With optPBE-vdW, we obtain for orthorhombic AuCaGa (Pnma, No. 62) ([001], [100] shear strain component = +5.4%) a calculated electronic band gap of 0.00 eV. With BEEF-vdW, we obtain for monoclinic AgAsCuO3 (Pc, No. 7) a calculated electronic band gap of 0.89 eV. Calculations on HfAl2F8 (C2/m) with GW (G0W0 from r²SCAN) yield a calculated electronic band gap of 6.14 eV. With PBEsol, we obtain for hexagonal Mn3Nb2Rh (P63/mmc, No. 194) a calculated electronic band gap of 0.00 eV. With r²SCAN-L, we obtain for HfPd8 (I4/mmm) (+2% uniaxial strain along [001]) a calculated electronic band gap of 0.00 eV. Calculations on rhombohedral GaLiO2 (R-3m, No. 166) with PBEsol yield a calculated electronic band gap of 2.73 eV. As measured, GaLiO2 (Pna21) has a band gap of 5.2 eV. With PBEsol+DMFT, we obtain for tetragonal FePd12Pt3 (P4/mmm, No. 123) (at p = 5 GPa) a calculated electronic band gap of 0.00 eV. Calculations on HfWTi2Si4 (Pmm2) (at 12 GPa) with HSE06 yield a calculated electronic band gap of 0.00 eV. With r²SCAN+rVV10, we obtain for rhombohedral BaC2CoO6 (R-3m, No. 166) (AFM, alternating (0001) planes) (remark: doubtful: the cells may be in different spin or electronic states, so their differences needn't come from the stated change) a calculated electronic band gap of 0.00 eV. Calculations on monoclinic Al3CNP2Si (Pm, No. 6) (Pm configuration, 62% heteroatomic pairs) with revM06 yield a calculated electronic band gap of 2.69 eV. With PBEsol, we obtain for rhombohedral CaSe2Y (R-3m, No. 166) (biaxially strained by +3% in the (0001) plane) a calculated electronic band gap of 0.00 eV. Calculations on orthorhombic Al3Ge2La2LuNi (Amm2, No. 38) (uniaxial strain ∥ [010]: +3%, transverse dimensions constant) with r2SCAN yield a calculated electronic band gap of 0.00 eV.